Simulation summary

DFT (r2SCAN) predicts that an O atom (bonded to 1 In and 3 Zn; 3.64 Å from the defect) at interstitial H (charge -1; as a hydroxyl; nearest metals Ga at 2.4 Å, Zn at 2.6 Å, In at 2.8 Å, Zn at 3.3 Å and Zn at 3.4 Å) in a-InGaZnO4 at a low density of 4.75 g/cm³ (remark: not checked against measurements; a learned potential made the glass; metals trap two of the electrons, and in HSE06 such forms are almost never as stable as charge +1; includes a lasting rearrangement of the glass; without the cell's charged background, about 0.2 eV higher per unit of positive charge; with the core hole its sign may differ) has an initial-state ΔBE(O 1s) vs. the O mean in the defect-free film of 0.57 eV and an initial-state O 1s core-level shift (CLS) from the same atom's binding energy in the pristine structure of -0.19 eV.